First-principles data

According to EAM (force field), Au4WMo [No. 38] has an energy relative to the composition-weighted average of MoAu2 and WAu2 in their Cmcm forms of 5.649 meV/atom. According to DFT (PBEsol), the (100) facet of Cu2Ba2O3 [No. 12] (thickness t = 12.9 Å) has a CBM depth below vacuum of 1.7 eV. According to DFT (PBEsol), the point defect Al_Ni⁰ in Al3Cu3Ni2 [No. 189] (simulation box of 24 atoms) has an electronic DOS in a window of about ±0.4 eV centered on the Fermi energy of 0.229 states/eV per atom. At the DFT (r2SCAN) level, the point defect Au_Bi (3-fold site) in laitakarite (Bi4Se3) (1-in-16 replacement) (remark: doubtful: it includes the strain energy of another functional's geometry) shows a substitution energy E_sub of 0.9 eV. According to DFT (r2SCAN), the point defect Ta_Si⁰ in Ta3Si2 [No. 127] (simulation box of 30 atoms) has an average outward movement of the atoms coordinating the defect site of 0.078 angstrom and a maximum atomic displacement in the host lattice of 0.151 angstrom. According to DFT (PBEsol), the point defect In_Pd in PdRh7 [No. 225] (1-in-4 replacement) has a substitution energy E_sub of -0.6 eV. According to DFT (LDA), a two-dimensional structure of SnSbTe3 [No. 11] (1-layer) (remark: doubtful: it includes the strain energy of another functional's geometry) has a formation enthalpy of -0.1 eV per atom. At the hybrid DFT (HSE06) level, Mg8S6TeSe [No. 121] shows a theoretical bandgap of 3.2 eV. According to DFT (PBEsol), the point defect V_Sn⁰ (site 1 of 5) in Sn5Ge4Si [No. 8] (supercell size: 30 atoms, reference: pure elements) has an energy of formation of 1.7 eV. According to DFT (PBEsol), Pb2SrTe3 [No. 164] has an elastic modulus C13 of 32.91 GPa, an elastic modulus C33 of 60.63 GPa, an elastic modulus C44 of 38.31 GPa, a ν_H of 0.262, a longitudinal sound velocity v_l (polycrystalline) of 3.201 km/s and an aggregate shear-wave velocity V_S of 1.818 km/s. According to hybrid DFT (HSE06), the point defect S_i⁰ in Zn3Cd2S3Se2 [No. 44] (supercell size: 30 atoms, reference: pure elements) (remark: doubtful: it includes the strain energy of another functional's geometry) has an energy of formation of 1.9 eV. At the TASK level, the (100) facet of NiPd2 [No. 12] (thickness t = 9.8 Å) shows a net magnetic moment μ of 0.5 μ_B/atom.